Simulation summary

Task: estimate the HSE06 on r2SCAN geometries result for interstitial Ni at the Si core of the basal 90° Shockley partial in SiC in P63mc (4H polytype, Burgers vector 1/3⟨1-100⟩, line along ⟨11-20⟩, glide plane (0001), core structure: glide set, with the double-period reconstruction, one defect per 12.3 Å of line) (remark: not checked against measurements).
Answer: bulk defect level (+2/+1) above Ev 0.38 eV and bulk defect level (+1/0) above Ev 0.70 eV

Q: What does r2SCAN give for Cr_Ga at the Ga core of the 90° Shockley partial dislocation in AsGa in F-43m, cubic (Burgers vector 1/6⟨112⟩, line along ⟨110⟩, glide plane (111), core structure: glide set, with the double-period reconstruction, one defect per 16.0 Å of line) (remark: not checked against measurements)?
A: The bulk defect level (+1/0) above Ev is 0.17 eV and the bulk defect level (0/-1) above Ev is 0.65 eV.

Task: estimate the r2SCAN result for Te dopant on the Si lattice site at the Shockley partial with 30° between its line and Burgers vector in Si in Fd-3m, cubic (Burgers vector 1/6⟨112⟩, line along ⟨110⟩, glide plane (111), core structure: glide set, with its core atoms paired along the line, one defect per 15.4 Å of line) (remark: not checked against measurements).
Answer: core-site defect level (+1/0) above bulk Ev 0.40 eV, bulk defect level (+2/+1) above Ev 0.42 eV and bulk defect level (+1/0) above Ev 0.67 eV

Q: What does HSE06 on r2SCAN geometries give for Mn replacing Ga at a screw-type threading dislocation with a c-type Burgers vector in GaN in P6₃mc, hexagonal (b = [0001], line direction [0001], lowest-energy core found, one defect every 10.4 Å along the line) (remark: not checked against measurements)?
A: The bulk defect level (0/-1) above Ev is 1.62 eV.